1. rhombohedral Nd3 Rb4 Se8 Sm1 [R-3m]: r²SCAN+rVV10 shifted to the HSE06 gap ordinary refractive index at 589 nm 2.50, refractive index at 589 nm for light polarized along c 2.32
2. tetragonal Ba2 Bi1 Ca2 O1 P1 [I4mm]: r²SCAN+rVV10 shifted to the HSE06 gap ordinary refractive index at 589 nm 3.09, refractive index at 589 nm for light polarized along c 3.12
3. triclinic C20H20CdN2O8 [P-1]: r²SCAN+rVV10 shifted to the HSE06 gap real part of the refractive index at 589 nm with the electric field 32° off the b axis 1.65, real part of the refractive index at 589 nm with the electric field 14° off the a axis 1.84, n at 589 nm along the indicatrix axis 44° from the crystallographic c axis 1.94
4. trigonal Br6 Mn1 Zr1 [P-31c]: r²SCAN+U+rVV10 shifted to the HSE06 gap ordinary refractive index at 589 nm 2.16, refractive index at 589 nm for light polarized along c 2.12
5. triclinic Ag1 F6 Ti1 [P-1]: r²SCAN shifted to the HSE06 gap n at 589 nm along the indicatrix axis 39° from the crystallographic c axis 1.63, n at 589 nm along the indicatrix axis 51° from the crystallographic c axis 1.79, real part of the refractive index at 589 nm with the electric field 27° off the a axis 1.81
6. monoclinic H1 In1 Se2 [Cc]: r²SCAN+rVV10 shifted to the HSE06 gap refractive index at 589 nm for light polarized along c 2.52, n (E ∥ b, λ = 589 nm) 2.55, refractive index at 589 nm normal to the bc plane 2.67
7. monoclinic Br4 Cs1 Hg1 Rb1 [P21/m]: r²SCAN+rVV10 shifted to the HSE06 gap real part of the refractive index at 589 nm with the electric field 42° off the a axis 1.85, n (E ∥ b, λ = 589 nm) 1.88, n at 589 nm along the indicatrix axis 21° from the crystallographic c axis 1.89
8. BaMgSn [Pnma]: r²SCAN shifted to the HSE06 gap with spin–orbit coupling refractive index n_a at 589 nm 4.28, n (E ∥ b, λ = 589 nm) 3.68, refractive index at 589 nm for light polarized along c 4.05
9. monoclinic Cs3 Sn1 Te3 [C2/c]: r²SCAN+rVV10 shifted to the HSE06 gap n (E ∥ b, λ = 589 nm) 2.62, real part of the refractive index at 589 nm with the electric field 8° off the a axis 3.19, refractive index at 589 nm nearly normal to the ab plane 3.18
10. orthorhombic Ce1 Er1 Te3 [Cmcm]: r²SCAN+rVV10 shifted to the HSE06 gap refractive index n_a at 589 nm 3.43, n (E ∥ b, λ = 589 nm) 3.50, refractive index at 589 nm for light polarized along c 3.46
11. trigonal K6 O1 Te2 [P-3m1]: r²SCAN+rVV10 shifted to the HSE06 gap ordinary refractive index at 589 nm 2.03, refractive index at 589 nm for light polarized along c 2.06
12. trigonal Ba5 Ir2 O9 [P321]: r²SCAN shifted to the HSE06 gap ordinary refractive index at 589 nm 2.06, refractive index at 589 nm for light polarized along c 2.90
13. monoclinic F5 K1 Pd1 [C2/c]: r²SCAN shifted to the HSE06 gap n (E ∥ b, λ = 589 nm) 1.64, n at 589 nm along the indicatrix axis 16° from the crystallographic c axis 1.67, real part of the refractive index at 589 nm with the electric field 54° off the a axis 1.72
14. trigonal Cl1 Gd1 H1 I1 [P-3m1]: r²SCAN+rVV10 shifted to the HSE06 gap ordinary refractive index at 589 nm 2.19, refractive index at 589 nm for light polarized along c 2.12
15. tetragonal Bi1 Ca4 I1 Te2 [I4/mmm]: r²SCAN shifted to the HSE06 gap with spin–orbit coupling ordinary refractive index at 589 nm 2.96, refractive index at 589 nm for light polarized along c 2.91
16. rhombohedral O3 Ru1 Tl1 [R-3]: r²SCAN+rVV10 shifted to the HSE06 gap ordinary refractive index at 589 nm 2.57, refractive index at 589 nm for light polarized along c 2.92
17. KSrBiCl6 [P-31c]: r²SCAN shifted to the HSE06 gap with spin–orbit coupling ordinary refractive index at 589 nm 1.87, refractive index at 589 nm for light polarized along c 1.84
18. orthorhombic Co1 F2 [Pbcn]: r²SCAN+U shifted to the HSE06 gap refractive index n_a at 589 nm 1.54, n (E ∥ b, λ = 589 nm) 1.56, refractive index at 589 nm for light polarized along c 1.57 [lab value: Co1 F2 (P42/mnm): refractive index = 1.52 (at 589 nm, in the basal plane), refractive index = 1.547 (at 589 nm, along c)]
19. Y2NiPtO6 [P21/c]: r²SCAN+U shifted to the HSE06 gap n at 589 nm along the indicatrix axis 45° from the crystallographic c axis 2.29, real part of the refractive index at 589 nm with the electric field 10° off the a axis 2.32, n (E ∥ b, λ = 589 nm) 2.36
20. AgMgGaTe3 [Cm]: r²SCAN+rVV10 shifted to the HSE06 gap n (E ∥ b, λ = 589 nm) 2.78, refractive index n_a at 589 nm 3.11, RI (λ = 589 nm, ⊥ ab plane) 3.25
21. monoclinic Cl9 Cr2 Cs3 Li1 [C2/m]: r²SCAN+U+rVV10 shifted to the HSE06 gap real part of the refractive index at 589 nm with the electric field 42° off the a axis 1.02, n (E ∥ b, λ = 589 nm) 1.83, n at 589 nm along the indicatrix axis 42° from the crystallographic c axis 1.89
22. triclinic C12H24Cl2CuMn2N4O8 [P-1]: r²SCAN+rVV10 shifted to the HSE06 gap real part of the refractive index at 589 nm with the electric field 10° off the a axis 1.57, real part of the refractive index at 589 nm with the electric field 27° off the b axis 1.59, n at 589 nm along the indicatrix axis 48° from the crystallographic c axis 1.68
23. monoclinic Er1 K2 Nd1 Se4 [P2/m]: r²SCAN+rVV10 shifted to the HSE06 gap RI (λ = 589 nm, ⊥ ab plane) 2.32, n (E ∥ b, λ = 589 nm) 2.50, refractive index n_a at 589 nm 2.51
24. triclinic F7 K2 N1 [P-1]: r²SCAN shifted to the HSE06 gap real part of the refractive index at 589 nm with the electric field 25° off the a axis 1.34, refractive index at 589 nm for light polarized along c 1.34, refractive index for 589 nm light polarised perpendicular to (010) 1.56
25. green phase BaEr2CuO5: r²SCAN shifted to the HSE06 gap refractive index n_a at 589 nm 2.08, n (E ∥ b, λ = 589 nm) 2.07, refractive index at 589 nm for light polarized along c 1.98
26. Rb2RuBr2F4 [P-1]: r²SCAN shifted to the HSE06 gap refractive index at 589 nm nearly normal to the ac plane 1.65, real part of the refractive index at 589 nm with the electric field 32° off the a axis 1.67, n at 589 nm along the indicatrix axis 38° from the crystallographic c axis 2.04
27. monoclinic Br2 I4 Pa1 Tl2 [C2/m]: r²SCAN+rVV10 shifted to the HSE06 gap real part of the refractive index at 589 nm with the electric field 25° off the a axis 2.06, n (E ∥ b, λ = 589 nm) 2.10, n at 589 nm along the indicatrix axis 12° from the crystallographic c axis 2.13
28. rhombohedral Br6 Ho1 Rb1 Tl2 [R3]: r²SCAN+rVV10 shifted to the HSE06 gap ordinary refractive index at 589 nm 1.95, refractive index at 589 nm for light polarized along c 1.91
29. monoclinic Cl5 Cs1 Li1 Y1 [C2/c]: r²SCAN+rVV10 shifted to the HSE06 gap n at 589 nm along the indicatrix axis 17° from the crystallographic c axis 1.65, real part of the refractive index at 589 nm with the electric field 37° off the a axis 1.67, n (E ∥ b, λ = 589 nm) 1.67
30. orthorhombic Ca2 Po3 Sr1 [Immm]: r²SCAN+rVV10 shifted to the HSE06 gap refractive index n_a at 589 nm 2.95, n (E ∥ b, λ = 589 nm) 2.96, refractive index at 589 nm for light polarized along c 2.96
31. triclinic NH4Fe(SO4)2·2H2O [P1]: r²SCAN+U+rVV10 shifted to the HSE06 gap real part of the refractive index at 589 nm with the electric field 37° off the b axis 1.62, real part of the refractive index at 589 nm with the electric field 53° off the b axis 1.69, real part of the refractive index at 589 nm with the electric field 37° off the a axis 1.72
32. CaV(AsO4)2 [C2/m]: r²SCAN+U shifted to the HSE06 gap n (E ∥ b, λ = 589 nm) 1.91, n at 589 nm along the indicatrix axis 16° from the crystallographic c axis 1.93, real part of the refractive index at 589 nm with the electric field 19° off the a axis 2.03